## gas-phase dissociation cyclohexanone → C6H9O (SMILES O=C1[CH]CCCC1) + H
CCSD(T)//ωB97X-D3(BJ) results
remark: not checked against measurements
bond dissociation energy at 0 K: 3.90 eV

## reaction WFCl$_{3}$(g) → WFCl$_{2}$(g) + Cl(g)
r2SCAN-D4//ωB97X-D3(BJ) results
remark: not checked against measurements
bond dissociation energy at 0 K: 3.96 eV

## reaction ZrF$_{4}$(g) → ZrF$_{3}$(g) + F(g)
r2SCAN-D4//ωB97X-D3(BJ) results
remark: not checked against measurements
bond dissociation energy at 0 K: 6.71 eV

## Mo(NH$_{2}$)$_{3}$ → Mo(NH$_{2}$)$_{2}$ + NH$_{2}$ (gas phase)
r2SCAN-D4//ωB97X-D3(BJ) results
remark: not checked against measurements
bond dissociation energy at 0 K: 3.45 eV

## the gas-phase dissociation MePO3H2 → CH3PO2OH + H, parent molecule: methylphosphonic acid
B2GP-PLYP-D3(BJ)//ωB97X-D3(BJ) results
remark: not checked against measurements
bond dissociation energy at 0 K: 4.79 eV

## reaction C$_{2}$F$_{2}$(g) → 2 CF(g), parent molecule: difluoroacetylene
PBE0-D3(BJ)//ωB97X-D3(BJ) results
remark: not checked against measurements
bond dissociation energy at 0 K: 5.08 eV

## gas-phase dissociation GaMe2(OiPr) → GaMe2 + OiPr
r2SCAN-D4//ωB97X-D3(BJ) results
remark: not checked against measurements
bond dissociation energy at 0 K: 3.94 eV

## CdH → Cd + H (gas phase)
B2GP-PLYP-D3(BJ)//ωB97X-D3(BJ) results
remark: not checked against measurements
bond dissociation energy at 0 K: 0.61 eV

## the gas-phase dissociation GeH(NH2)2 → GeH(NH2) + NH2
PBE0-D3(BJ)//ωB97X-D3(BJ) results
remark: not checked against measurements
bond dissociation energy at 0 K: 1.89 eV

## SiF(OH)$_{3}$ → SiF(OH)$_{2}$ + OH (gas phase)
r2SCAN-D4//ωB97X-D3(BJ) results
remark: not checked against measurements
bond dissociation energy at 0 K: 5.63 eV

## the gas-phase dissociation NbOF → NbO + F
CCSD(T)//ωB97X-D3(BJ) results
remark: not checked against measurements; some of this molecule's thresholds have a large triples correction
bond dissociation energy at 0 K: 5.77 eV

## gas-phase dissociation GeF(dmamp) → GeF + dmamp, dmamp: 1-dimethylamino-2-methyl-2-propoxo
r2SCAN-D4//ωB97X-D3(BJ) results
remark: not checked against measurements
bond dissociation energy at 0 K: 4.44 eV